Computed values

cubic CdTe (F-43m, no. 216), uniaxial strain ⊥ (110), zero transverse strain by r²SCAN => length of the most stretched Cd–Te bond at 0% tensile strain 2.838 Å, length of the most stretched Cd–Te bond at 1.2% tensile strain 2.852 Å, length of the most stretched Cd–Te bond at 3% tensile strain 2.874 Å, length of the most stretched Cd–Te bond at 6% tensile strain 2.917 Å, length of the most stretched Cd–Te bond at 9% tensile strain 2.967 Å, length of the most stretched Cd–Te bond at 12% tensile strain 3.022 Å